compound  method  lowest optical phonon at the zone centre (negative if imaginary) [cm⁻¹]
D022 VAl₃  HISS  235.4